Computed values

formula & space group & functional & formation enthalpy [eV atom⁻¹] \\
\hline
hexagonal Li$_9$Pb$_4$ & #194 & MACE-MPA-0 (machine-learned potential) & -0.28 \\